Computed values

The (100) surface plane of cubic La3Sn [Pm-3m] was studied in DFT (PBE), where its surface energy equals 0.8 J/m².